Simulation summary

According to PET-OMat-S (machine-learned potential), MnFeNi<sub>2</sub> intermetallic (space group I-4m2) (uniaxial strain ε = -1.5% along [100]) (remark: not the ground state) has a volume of 10.9 Å³ per atom.
At the PBEsol level, a sheet of TaTiS2Se2 shows a work function of 5.69 eV.